Calculated properties

[DFT (r2SCAN)] cubic ordered Mg0.25Zn0.75Se (P-43m), Pd on the Zn site, ordered alloy: shortest Pd–Se bond length, q = 0 = 2.52 Å, palladium displacement from the lattice site in the 0 charge state = 0.15 Å, shortest Pd–Se bond length, q = -1 = 2.51 Å, palladium displacement from the lattice site in the -1 charge state = 0.15 Å
[r2SCAN+rVV10] tetragonal ordered Mg0.5Zn0.5Se (P-4m2), Pd on the Mg site, ordered alloy (remark: this charge state isn't settled): shortest Pd–Se bond length, q = +1 = 2.51 Å, palladium displacement from the lattice site in the +1 charge state = 0.01 Å